HSE gives Hf3Ni4Ge4 (space group Immm, No. 71) (r2SCAN structure, axes a < b < c) a ballistic-limit conductance per cross-sectional area, current crossing the (001) plane of 0.153 ×10¹⁵ S/m², a ballistic-limit conductance per cross-sectional area, current crossing the (100) plane of 0.256 ×10¹⁵ S/m², a ballistic-limit conductance per cross-sectional area, current crossing the (010) plane of 0.196 ×10¹⁵ S/m², a ballistic-limit conductance per cross-sectional area, current crossing the (110) plane of 0.244 ×10¹⁵ S/m², a ballistic-limit conductance per cross-sectional area, current crossing the (101) plane of 0.254 ×10¹⁵ S/m² and a ballistic-limit conductance per cross-sectional area, current crossing the (011) plane of 0.201 ×10¹⁵ S/m². r²SCAN gives SrCa2In2Ge (space group Cmcm, No. 63) (r2SCAN structure, axes a < b < c) a ballistic-limit conductance per cross-sectional area, current crossing the (001) plane of 0.109 ×10¹⁵ S/m², a ballistic-limit conductance per cross-sectional area, current crossing the (100) plane of 0.380 ×10¹⁵ S/m², a ballistic-limit conductance per cross-sectional area, current crossing the (010) plane of 0.0963 ×10¹⁵ S/m², a ballistic-limit conductance per cross-sectional area, current crossing the (110) plane of 0.357 ×10¹⁵ S/m², a ballistic-limit conductance per cross-sectional area, current crossing the (101) plane of 0.361 ×10¹⁵ S/m² and a ballistic-limit conductance per cross-sectional area, current crossing the (011) plane of 0.115 ×10¹⁵ S/m². r²SCAN gives Ru4Al3B2 (space group P4/mmm, No. 123) (r2SCAN structure) a ballistic-limit conductance per cross-sectional area, current crossing the (001) plane of 0.445 ×10¹⁵ S/m², a ballistic-limit conductance per cross-sectional area, current crossing the (100) plane of 0.261 ×10¹⁵ S/m², a ballistic-limit conductance per cross-sectional area, current crossing the (110) plane of 0.269 ×10¹⁵ S/m², a ballistic-limit conductance per cross-sectional area, current crossing the (101) plane of 0.431 ×10¹⁵ S/m² and a ballistic-limit conductance per cross-sectional area, current crossing the (111) plane of 0.419 ×10¹⁵ S/m². r2SCAN + SOC predicts that BaCuSn2 (space group Cmcm, No. 63) (r2SCAN structure, axes c < a < b) has a ballistic-limit conductance per cross-sectional area, current crossing the (001) plane of 0.428 ×10¹⁵ S/m², a ballistic-limit conductance per cross-sectional area, current crossing the (100) plane of 0.394 ×10¹⁵ S/m², a ballistic-limit conductance per cross-sectional area, current crossing the (010) plane of 0.199 ×10¹⁵ S/m², a ballistic-limit conductance per cross-sectional area, current crossing the (110) plane of 0.394 ×10¹⁵ S/m², a ballistic-limit conductance per cross-sectional area, current crossing the (101) plane of 0.386 ×10¹⁵ S/m² and a ballistic-limit conductance per cross-sectional area, current crossing the (011) plane of 0.422 ×10¹⁵ S/m².